reaction RuCp2* → Ru(cyclo[CCHCHCHCH])(Cp)* + H* on Ru(10-15) precovered with 8.9 NH per nm², lateral cell area: 1.69 nm²; r2SCAN+rVV10//rev-vdW-DF2 (remark: the same calculation in rev-vdW-DF2 missed its lab check on clean surfaces' barriers; any barrier to entering the layer is left out); transition-state energy referenced to the vapour-phase reactant -0.38 eV
Al2Cu (No. 140), Ca diffusion via vacancies, occupying the Al lattice site, associated with a missing Al atom; DFT (r2SCAN) (remark: not checked against measurements); binding energy of the solute–vacancy pair (positive values mean binding) 1.43 eV
Si0.5Ge0.5(100)-2×1 passivated with one chlorine atom per dimer atom, one impact of a neutral 15 eV Ar atom, θi = 0°, aim point 0.1 Å off the centre of the largest gap between the top atoms, impact parameters 1.85 Å to Ge (1.2 Å below the top) and 0.23 Å to Ge (2.5 Å below the top), T = 0 K, at the instant of maximum force on the projectile; RPBE on r2SCAN geometries (remark: not checked against measurements; one trajectory, not a mean); E_pot − E_pot(slab at rest, projectile at ∞) 11.82 eV
zinc blende ZnS (No. 216), substitutional As impurity at the Zn site (As_Zn); r2SCAN with HSE06 band edges; 0–0 transition energy for hole capture starting from charge state 0 1.96 eV; relaxation energy for hole capture in charge state 0 0.82 eV; mean phonon energy of the q → q + 1 hole-capture transition with q = 0 18 meV; HR factor S, lower limit (h⁺ capture, charge state 0) 45.3; classical barrier ΔEb for non-radiative hole capture in the 0 charge state 0.39 eV; full width at half maximum of the emission band at room temperature for hole capture at charge 0 0.50 eV
HfO2 (Pca21), F on O's site next to Zr on Hf's site, in its lowest form at each charge; hybrid DFT (HSE06) (remark: not checked against measurements); algebraically smallest eigenvalue of Pij, the elastic dipole tensor, in the +1 charge state with EF at the valence-band edge (positive if the crystal expands) -2.4 eV; intermediate principal double-force moment of the defect (elastic dipole, positive = expansive), charge +1, Fermi level at the top of the valence band 2.4 eV; highest principal component of the elastic dipole tensor, P_max (charge state +1, Fermi level at the valence band maximum, positive for expansion of the host) 4.1 eV
the gas-phase dissociative ionization e⁻ + SeH(NEt2) → Se(NEt2)⁺ + H + 2 e⁻; r2SCAN-D4//ωB97X-D3(BJ) (remark: not checked against measurements); thermochemical threshold at 0 K 10.07 eV
alpha-Al2O3 (No. 167), Y-H pair (Y_Al–H_i), charge 0, spin 1/2, about C1 symmetry, nucleus: Al with 6 O at 1.87 to 1.97 Å and 1 H at 1.91 Å, 1.91 Å from the atom with the most spin; PBEsol on HSE06 geometries (remark: this charge is never the stable one); N↑ − N↓ in the atom's Voronoi cell 0.007 electrons
4H-SiC (P63mc), B on Si's site next to Be on Si's site, 4H polytype, charge -1, C1 symmetry, local vibrational mode: the 2nd highest of 3, mostly of atoms other than the defect's B and Be, in a phonon gap; DFT (r2SCAN); kinetic energy distribution (KED) fraction for one carbon atom 1.71 Å from the defect's boron 0.29; kinetic energy distribution (KED) fraction for one carbon atom 1.72 Å from the defect's boron 0.17; kinetic energy distribution (KED) fraction for one carbon atom 1.98 Å from the defect's boron 0.14; kinetic energy distribution (KED) fraction for one carbon atom 1.60 Å from the defect's boron 0.02; mode kinetic energy fraction on the defect B 0.02
bare W(110) slab, C atom (bonded to 3 H and C; C-C 1.52 Å) of intact adsorbed AlEt3, coverage 0.88 × 10¹⁴ cm⁻²; r2SCAN ΔSCF on r2SCAN+rVV10 geometries (remark: not checked against measurements; at best metastable, as a reacted form is lower); core-level C 1s binding-energy shift (relative to C bonded to 3 H and C in gaseous AlEt3, after adding the adsorbate-free surface's work function) -0.79 eV; initial-state part of the C 1s shift (relative to C bonded to 3 H and C in gaseous AlEt3, after adding the adsorbate-free surface's work function) 1.88 eV; final-state (screening) part of the C 1s shift (relative to C bonded to 3 H and C in gaseous AlEt3, after adding the adsorbate-free surface's work function) -2.67 eV
bare AlN (10-10) substrate, N atom (in C2H6N; bonded to 2 C, and to Al of the surface) of reacted HfCp(NMe2)3 (split into C9H17HfN2 (on Al and N) and C2H6N (on Al)), coverage 0.59 × 10¹⁴ cm⁻²; PBEsol ΔSCF on r2SCAN+rVV10 geometries (remark: its lab check passed, but had no case like this; other products may be lower); N 1s BE (vs. E_vac of the adsorbate-free surface, one-point calibration to experiment) 402.45 eV; N 1s binding energy shift relative to the substrate peak 1.09 eV
adsorbate-free Ir(111) surface, ordered monolayer of C6H6O (R-OH → RO* + ½ H2, R = phenyl), surface density 3.93 molecules per nm², 2 in each cell; rev-vdW-DF2 (remark: this kind of calculation missed its lab check; a ring has leant over, and binds through its carbons); d_SAM (top uncoated-surface atom to top adsorbate atom, excl. H) 3.9 Å
wurtzite GaN (No. 186), Li-P pair (Li_Ga–P_N), most stable geometry for each charge state; DFT (r2SCAN) (remark: not checked against measurements); relaxation volume (charge state -1, electron reservoir at the VBM) 11.6 Å3; defect relaxation volume in charge state -1 at EF = E_CBM 5.9 Å3; biaxial strain coefficient of the formation energy ((001) plane, tensile strain positive) in charge state -1, Fermi energy at the valence-band maximum -288 meV/%; dE_f/dε (uniaxial stress ∥ [100], tensile ε > 0, q = -1, EF = E_VBM) -97 meV/%
CuI (No. 216), tensile axis ∥ [100], all other σij = 0; DFT (r2SCAN) (remark: past the first instability in r2SCAN); smallest Christoffel matrix eigenvalue ρv² over all directions at 30% tensile strain -2.0 GPa; smallest Christoffel matrix eigenvalue ρv² over all directions at 35% tensile strain -17.6 GPa; smallest Christoffel matrix eigenvalue ρv² over all directions at 52.5% tensile strain -505.8 GPa
amorphous oxide with a metal composition of In:Ga:Zn = 2:3:1, O atom (bonded to 1 In, 1 Ga and 1 Zn; 3.89 Å from the defect) at interstitial H (charge +1; as a hydroxyl; nearest metals Zn at 2.3 Å, Ga at 2.6 Å, In at 2.6 Å, In at 2.7 Å and Ga at 2.9 Å); HSE06 on r2SCAN geometries (remark: such values missed their lab check; a learned potential made the glass); ¹⁷O quadrupolar coupling constant C_Q 4.86 MHz
amorphous Ga-Zn oxide (Ga:Zn = 1:2), O atom (bonded to 1 Ga and 3 Zn; 3.24 Å from the defect) at an O vacancy (charge 0; the missing O was bonded to 2 Ga and 2 Zn; nearest metals Ga at 1.5 Å, Zn at 1.5 Å, Ga at 1.9 Å, Zn at 2.9 Å and Ga at 3.5 Å); DFT (r2SCAN) (remark: such values missed their lab check; a learned potential made the glass); ¹⁷O quadrupolar coupling constant C_Q 2.79 MHz; EFG tensor asymmetry 0.33
zinc as an impurity at the Σ = 11 (332) symmetrical tilt boundary about [1-10] in b.c.c. molybdenum, Mo-site substitution, solute areal density 4.3 nm⁻²; r2SCAN + Landauer transport (remark: this method missed its lab check on pure metals' clean boundaries; may not be converged); ΔRA relative to the clean boundary -0.067 fΩ m²; specific resistance 0.847 fΩ m²; average electron reflection coefficient 50.5 %; conductance per area from the Landauer formula 0.5961 ×10¹⁵ S/m²
TaAs (No. 109), unsupported 1.17-nm-thick nanosheet with (001) faces, made, thickness: 8 atomic layers, termination: asymmetric (Ta on top), top-side adsorbate: ordered N at 8.4 atoms/nm², temperature: 300 K, transport axis: in-plane <100> with the lower conductance; DFT (r2SCAN) (remark: not checked against measurements); Sharvin conductance per unit width with EF shifted by -0.2 eV 6.62 G₀/nm; Sharvin conductance per unit width with EF shifted by -0.1 eV 6.69 G₀/nm; Sharvin conductance per unit width with EF shifted by +0.1 eV 3.48 G₀/nm; Sharvin conductance per unit width with EF shifted by +0.2 eV 2.78 G₀/nm
a single Al adatom on Al(111) with Pd in a quarter of its top layer; r2SCAN+rVV10 (remark: not checked against measurements; a lower route may have been missed; the added element's arrangement is assumed); activation energy for adatom exchange with a surface atom 0.415 eV
SiGe (space group F-43m) doped with Se to 1.5×10²¹ cm⁻³ (6.25% substitution of Ge), ordered alloy, neutral dopants in a periodic supercell, undoped r2SCAN lattice parameters, without SOC; LAK on r2SCAN geometries (remark: not checked against measurements; its carriers are neither clearly free nor bound); ΔEV on doping (host-core aligned) -0.185 eV; retained spectral weight at the valence band maximum (VBM) 95 %; atom-projected weight of Se at the valence band edge EV 3.2 %
w-ZnO:Cd with Cd at 8.33% of cation sites, (0001) film, +3% epitaxial strain, one Zn44Cd4O48 SQS supercell, single-domain state; DFT (PBEsol) (remark: not checked against measurements; the gap is narrow, which makes responses unsure); piezoelectric stress coefficient e33 1.77 C/m²; piezoelectric stress coefficient e31 -0.38 C/m²; piezoelectric stress coefficient e15 -0.39 C/m²; piezoelectric modulus e31,f of a laterally clamped film -1.54 C/m²
S adsorbed on clean Ge(100)-p(2×2) with tilted dimers, 1.6 atoms/nm², A = 1.28 nm² per surface cell; r2SCAN+rVV10 (remark: a rebuilt layer, which a real surface needn't reach; from a provisional projection); mean S-Ge ICOHP for added sulfur bonded to 3 Ge -4.09 eV; ICOBI_avg (S–Ge) for added S with 3 S–Ge bonds 0.74
splitting of the Mo–N bond of MoO2(OH)-NHMoO2OH (a molecular model of the oxidised surface of molybdenum nitride) on reaction with H3PO4 in water, 3 additional explicit water molecules, 1 M etchant, pathway in which the metal first binds the incoming group; ωB97M-V/SMD//B3LYP-D4 (remark: this method missed its lab check; in ωB97M-V/SMD it lies below a neighboring minimum, so is no barrier from that side; includes the metal's uptake of water; the metal may hold too few waters; forms with a further bridge, which can be much lower, were left out); ΔG‡(TS2, H transfer) measured from the separated reactants at 25 °C -14.5 kJ mol⁻¹
Si32P4O74 model of phosphosilicate glass with one phosphorus atom per eight silicon atoms, reaction P=O + H2 → P(H)-OH of one molecule with one P=O bond, one typical 1.45 Å bond, attacked P center with r_P–O = 1.45/1.57/1.57/1.58 Å, O of P=O coordinated by 1 P; rev-vdW-DF2 on r2SCAN+rVV10 geometries (remark: not checked against measurements; the glass is a bond-switching model); energy of the pre-reaction complex relative to the gas-phase molecule and the bare glass -0.13 eV
OH/H-terminated Si(100)-(2×1) (one of each per dimer, all OH on the same side of the dimer row), gain peak (mostly the O-H stretch of OH bonded to Si) in the infrared difference spectrum (after less before, reacting groups only, field normal to the surface, 20 cm-1 line width) of the step O-H* + MoO2Cl2 → O-MoO2Cl* + HCl, A_cell = 1.2 nm²; r2SCAN+rVV10 (remark: not checked against measurements; the product may have lower forms); infrared intensity per cell of a single line as high as the gain peak 1.0 km/mol
Ni2Al3 (P-3m1), Ir migration by the vacancy mechanism, on Al's site, paired with a vacancy of Al; DFT (r2SCAN) (remark: in the lowest pair an atom of Ni has filled the Al vacancy and left its own site empty); Bader charge on Ir in the most stable configuration -2.28 e; μ(Ir) in the lowest-energy state 0 μB; defect relaxation volume in the ground state -8.6 Å3; shortest Ir-Ni distance in the lowest-energy state 2.50 Å; shortest Ir-Al distance in the lowest-energy state 2.53 Å
dissociation of adsorbed RhCl3 into adsorbed RhCl2 and Cl on CO-precovered Rh(111) (9.9 CO per nm²), lateral cell area: 1.01 nm²; rev-vdW-DF2 (remark: this method missed its lab check on clean surfaces' barriers); forward barrier Ea,fwd, referenced to the adsorbed reactant 0.56 eV; transition-state energy referenced to the vapour-phase reactant -1.38 eV
bare monoclinic-phase ZrO2 (-111) substrate, surface O atom (bonded to 2 Zr, and to C of the adsorbate; 0.1 Å above the adsorbate-free surface's top heavy atom) beside intact adsorbed CoCp(CO)2, coverage 0.75 × 10¹⁴ cm⁻²; HSE06 ΔSCF on r2SCAN+rVV10 geometries (remark: its lab check passed, but had no case like this; less sure, as electrons probably drifted into a level that the hole pulls down); O 1s BE (vs. E_vac of the adsorbate-free surface, one-point calibration to experiment) 536.38 eV; O 1s binding energy shift relative to the substrate peak 1.21 eV
amorphous In-Ga oxide (In:Ga = 2:1), O atom (neighbours In at 2.08 Å (which has 4 O), In at 2.23 Å (5 O), In at 2.24 Å (6 O); 3.19 Å from the defect) at interstitial H (charge -1; as H on metal; nearest metals In at 1.8 Å, In at 2.0 Å, In at 2.1 Å, Ga at 3.2 Å and In at 3.5 Å); LAK ΔSCF on r2SCAN geometries (remark: not checked against measurements; a learned potential made the glass; usually not the lowest form at this charge; without the cell's charged background, about 0.2 eV higher per unit of positive charge); O 1s core-level binding energy shift relative to the O average in the defect-free film -0.07 eV
BiSbTe3 (No. 10), substitutional Cl impurity at the Te site (Cl_Te), ordered alloy, 1e Wyckoff site, Sb2Bi4 coordination, average bond length 3.23 Å, defect-favouring growth limit, μ_Cl = -1.58 eV and μ_Te = -0.22 eV referenced to the pure elements; r2SCAN+rVV10 with HSE06 band edges (remark: an unsure finite-size correction; not checked against measurements); charge-state +1 formation energy (EF at the VB maximum) 0.04 eV; defect formation energy E^f for a mid-gap Fermi level 0.34 eV
reactant complex of the gas-phase protolysis Al(CH3CH(CH3)O)(CH3)2 + CH3C(O)OH → Al(CH3CH(CH3)O)(CH3C(O)O)(CH3) + CH4, spin multiplicity 1; ωB97M-V//ωB97X-D3(BJ) (remark: not checked against measurements); H − H(separated reactants) at 298 K -85.1 kJ mol⁻¹
cubic ZnS (F-43m) containing 4.0×10²⁰ cm⁻³ substitutional Al on Zn sites (1.56% site fraction), non-SOC calculation, ordered array of neutral impurities, host at its undoped r2SCAN lattice constants; LAK on r2SCAN geometries (remark: not checked against measurements); Fermi-surface band velocity as a fraction of the undoped band's, corrected for folding by the dopant superlattice 0.99; spectral weight of the unfolded band at the Fermi surface 98 %; Al-derived fraction of the band at the Fermi level EF 1.4 %; contribution of the replaced host atom to the band at the Fermi surface before doping 0.7 %
cleavage of Si3H8* into SiH3SiH2SiH2* + H* on a NiSi2(111) slab terminated by Si and pre-covered by 7.8 CO per nm², lateral cell area: 1.15 nm²; RPBE//rev-vdW-DF2 (remark: the layer has a lower arrangement that the search missed; the surface itself rearranges; counts from the reactant's rearranged layer; the top may be too high, as its layer is in a higher form than the reactant's; the layer is metastable; it binds differently on the clean surface); change in apparent activation energy relative to the clean surface, both measured from the gas phase 0.47 eV